PBE0-D3(BJ)//ωB97X-D3(BJ) gives the Co(CO)2(NO)···NH3 precursor complex on the gas-phase oxidative-addition pathway to CoH(NH2)(CO)2(NO) (singlet state) (remark: not checked against measurements; spin-contaminated) an enthalpy at 298 K with respect to the infinitely separated reactants of -93.6 kJ mol⁻¹.
LAK on r2SCAN geometries predicts that an O atom (bonded to 2 In and 2 Zn; 2.38 Å from the defect) at an O vacancy (charge 0; the missing O was bonded to 2 In and 2 Zn; nearest metals Zn at 1.6 Å, In at 1.7 Å, In at 2.4 Å, Zn at 2.4 Å and Zn at 3.7 Å) in amorphous InGaZnO_x (In/Ga/Zn molar ratio 2/1/3) (remark: such values missed their lab check; a learned potential made the glass) has an oxygen-17 quadrupolar coupling C_Q of 2.39 MHz.
PBEsol predicts that the band of the symmetric C-H stretch of CH3 bonded to Si (3 modes per cell) at the reacting site after the step O-H* + SiMe3(NMe2) → O-SiMe3* + HNMe2 on hydroxyl-bearing (111) face of In2O3 (bixbyite structure) with 3.4 OH per nm² in bridging sites (cell covering 1.8 square nanometres) (remark: not checked against measurements; the product may have lower forms) has an IR intensity per cell with the field normal to the surface of 1.9 km/mol.
optB88-vdW//rev-vdW-DF2 predicts that the step in which surface-bound Al(CH3CH(CH2)CH3)3 and RhCl(PF3)2 react to leave Al(CH3CH(CH2)CH3)3Cl and Rh(PF3)2 bound to the (110) face of RhAl terminated by aluminum and rhodium (remark: this method puts whole depositions too far uphill) has a ΔE_rxn (species adsorbed separately) of -0.61 eV.
RPBE gives interstitial H at the metastable form of the Σ5 (310)[001] symmetric tilt grain boundary in θ-CuAl2 (area per solute atom of 0.91 nm²) (remark: not checked against measurements; a lower structure may exist) a free-surface minus interface segregation energy per solute atom (Rice-Wang, negative = embrittling), with the most stable site on either fracture surface of -0.45 eV.
optB88-vdW//rev-vdW-DF2 gives the surface reaction Ti(NH)Br4_ads → TiBr4_ads + NH_ads at the N/Ti-terminated (100) surface of TiN (remark: this method puts whole depositions too far uphill) a ΔE_rxn (species adsorbed separately) of 0.30 eV.
HSE06 on r2SCAN geometries predicts that an In atom (bonded to 5 O; 2.65 Å from the defect) at interstitial H (charge -1; as a hydroxyl; nearest metals Ga at 2.4 Å, Zn at 2.6 Å, In at 2.6 Å, Ga at 3.0 Å and Ga at 3.1 Å) in reduced-density amorphous InGaZnO4 (ρ = 4.75 g cm⁻³) (remark: such values missed their lab check, which had only other elements; a learned potential made the glass; metals trap two of the electrons, and in HSE06 such forms are almost never as stable as charge +1; includes a lasting rearrangement of the glass) has a ¹¹⁵In nuclear quadrupole coupling constant (C_Q) of 231 MHz.
r2SCAN+rVV10 predicts that the reaction AsH2C(CH3)3(g) → AsHC(CH3)3* + H* (dissociative adsorption; AsHC(CH3)3 goes to the In atom and H to the P atom) at two top atoms that surface each other across a trough (bare In and bare P) on clean InP(110) slab (calculated in a cell of 1.47 square nanometers) (remark: not checked against measurements) has a reactant adsorption energy (negative if bound) of -1.01 eV and a reaction energy relative to the separated reactants of -0.84 eV.